Simulation summary

1. BaSr₂O₃ (No. 12): HSE06 hybrid DFT theoretical band-gap energy 4.22 eV
2. TiMnTe₄ (No. 164): r2SCAN+rVV10 theoretical band-gap energy 0.00 eV